CGe7Si4Sn4 (P1), Sb(Si) (site 4 of 4), sublattice concentration 1/8 by r²SCAN+SOC → ΔE_sub 0.75 eV
La3HfBi5 (P63/mcm), Zr substituting for La, 1 in 12 by optPBE-vdW (remark: doubtful: it includes the strain energy of another functional's geometry) → ΔE_sub 2.35 eV
ordered MoVS1.5Se2.5 (P3m1), Fe(V) (next to 6 Se), sublattice concentration 1/6 by LDA (remark: doubtful: it includes the strain energy of another functional's geometry) → ΔE_sub 0.67 eV
Cu2MgS2Se2Si (Fmm2), Ga(Si), sublattice concentration 1/4 by LDA (remark: doubtful: it includes the strain energy of another functional's geometry) → ΔE_sub 0.09 eV
C5Hf2NbTi2 (R-3m), Ag(Ti), sublattice concentration 1/8 by PBEsol → ΔE_sub 7.46 eV
Al8Cr4La (C2/m), Cd(Al) (14-fold site), sublattice concentration 1/16 by mBEEF (remark: doubtful: it includes the strain energy of another functional's geometry) → ΔE_sub 0.96 eV
CuSc3Si2Zn3 (P31m), Ga(Si), sublattice concentration 1/6 by PBEsol → ΔE_sub 0.42 eV
pyrite-type GeN2, Bi(Ge), sublattice concentration 1/8 by LDA (remark: doubtful: it includes the strain energy of another functional's geometry) → ΔE_sub 4.95 eV
pyrochlore Ir2O7Y2, Sb(Ir), sublattice concentration 1/8 by PBEsol (remark: doubtful: two programs disagree under PBEsol) → ΔE_sub -1.96 eV
AlGaPt2Sr (I-4m2), Ir(Pt), sublattice concentration 1/10 by r²SCAN+SOC (remark: doubtful: it includes the strain energy of another functional's geometry) → ΔE_sub 0.84 eV
In2Si2O7 (Fd-3m), Hg substituting for In, 1 in 8 by PBEsol+D3(BJ) (remark: doubtful: it includes the strain energy of another functional's geometry) → ΔE_sub 4.13 eV
Al2Ca2O5 (Fmmm), Zn(Al) (4-fold site), sublattice concentration 1/8 by PBEsol → ΔE_sub 5.41 eV
Al3LaO6 (C2/c), Hf(La), sublattice concentration 1/4 by vdW-DF-cx (remark: doubtful: it includes the strain energy of another functional's geometry) → ΔE_sub 3.17 eV
CaMgSn6 (P4/mmm), Ta(Ca), sublattice concentration 1/4 by HSE06 → ΔE_sub 2.81 eV
FeY4Zn3 (P4/mmm), Ga(Zn) (14-fold site), sublattice concentration 1/12 by r2SCAN → ΔE_sub -1.02 eV
Mg4Ir2GeSi (P-6m2), Bi substituting for Ge, 1 in 4 by PBEsol → ΔE_sub 1.73 eV
AsKLi2 (R-3m), Ge(As), sublattice concentration 1/16 by PET-OMat-S (machine-learned potential) → ΔE_sub 1.97 eV
stannite Cu2HgSiTe4 (I-42m), W substituting for Hg, 1 in 4 by LDA (remark: doubtful: it includes the strain energy of another functional's geometry) → ΔE_sub 3.53 eV
theta-MnN (I4/mmm), Cu(Mn), sublattice concentration 1/16 by HSE06 → ΔE_sub 2.70 eV
Au3Sc4Sn (R-3m), Zn(Sn), sublattice concentration 1/4 by MACE-MPA-0 (machine-learned potential) → ΔE_sub 0.24 eV
Ca2GaMg3 (R-3m), In(Ga), sublattice concentration 1/4 by HSE06 → ΔE_sub -0.23 eV
Mg3Y3PtSi2 (P31m), As substituting for Si, 1 in 12 by MS0 (remark: doubtful: it includes the strain energy of another functional's geometry) → ΔE_sub -1.39 eV
Ta4AlGe (P4/mcc), Nb substituting for Ta, 1 in 16 by r2SCAN → ΔE_sub -0.09 eV
AgCu4U (F-43m), Zr(U), sublattice concentration 1/4 by r2SCAN (remark: not the ground state; doubtful: the cells may be in different spin or electronic states, so their differences needn't come from the stated change) → ΔE_sub -1.88 eV
Cu3In4Ni5 (P3m1), Sn(In) (next to 3 Cu, 3 In and 8 Ni), sublattice concentration 1/12 by PBEsol → ΔE_sub -0.18 eV
La2Rh4GaSn3 (C222), Pb substituting for Sn (4-fold site), 1 in 9 by HSE06 (remark: doubtful: it includes the strain energy of another functional's geometry) → ΔE_sub 0.89 eV
D019 SnTi3, Na(Sn), sublattice concentration 1/6 by r²SCAN+SOC → ΔE_sub 4.05 eV
tetragonal O4SrW, Te(W), sublattice concentration 1/10 by r2SCAN (remark: doubtful: two programs disagree under PBEsol) → ΔE_sub 5.85 eV
ordered Sn0.3Ge0.6Si0.1 (Cm), Sb(Ge) (site 2 of 6), sublattice concentration 1/18 by PBEsol → ΔE_sub 0.63 eV
NSnZr3 (Cmcm), Ge(Sn), sublattice concentration 1/6 by r2SCAN → ΔE_sub -0.54 eV
Mg3Cd4S6Se (Cm), Bi substituting for S (site 2 of 6), 1 in 12 by PBEsol (remark: doubtful: it relaxed to a cell whose proportions differ from the given one's by over 8%) → ΔE_sub 3.92 eV
AlNbRu2 (Fm-3m), Ag(Nb), sublattice concentration 1/8 by HSE06 → ΔE_sub 4.48 eV